Simulation summary

* Ru$_2$Si$_3$ (ruthenium sesquisilicide) in No. 139: r2SCAN net spin moment 0.2 μ_B/atom